Computed values

H2O2* on CH2CHCH2-precovered Ir(111), 2.9 CH2CHCH2 nm⁻² (slab area 1.03 × 10⁻¹⁴ cm² per cell) was studied in optB88-vdW//rev-vdW-DF2 (remark: the same calculation in rev-vdW-DF2 missed its lab check on clean surfaces; it binds differently on the clean surface), where its ΔE_ads relative to the clean surface (positive = weaker adsorption) equals 0.04 eV.

Within rev-vdW-DF2, SiH2I2 adsorbed on Si-terminated TaSi2(10-12) precovered with 11.8 Si per nm² (1.53 nm² cell) (remark: this method missed its lab check on clean surfaces; an adsorbed state may be short-lived; it may split as it lands; it binds differently on the clean surface) is found to have a ΔE_ads relative to the clean surface (positive = weaker adsorption) of 0.46 eV.